Simulation summary

Task: estimate the ωB97X-D3(BJ) result for gaseous RuF(CO)⁻ (triplet, anion of: carbonylfluororuthenium).
Answer: internuclear separation R(Ru–F) 2.036 Å, internuclear separation R(Ru–C) 1.793 Å and C-Ru-F bond angle 180 degrees

Q: What does r2SCAN+rVV10 give for the band of the O-H stretch of OH bonded to two Al (the lower in wavenumber of 2 such; one mode per cell) at the reacting site before the step O-H* + SiMe3(NMe2) → O-SiMe3* + HNMe2 on hydroxylated α-Al2O3(0001) slab bearing 15.3 bridging OH per square nanometer of surface (lateral cell size 1.4 nm²)?
A: The average interatomic distance in the bonds that stretch is 0.961 Å and the Cartesian interatomic force constant along the bond is 49.2 eV/Å².